## TaNbV2O10 (space group #6)
CHGNet 0.3.0 (machine-learned potential) results
volume: 13.6 Å³/atom

## CdGa2O4 (space group R3m), +1.5% shear strain between [1-100] and [0001]
DFT-PBEsol results
energy relative to the unstrained cell: -0.092 meV/atom
shear stress: -0.057 GPa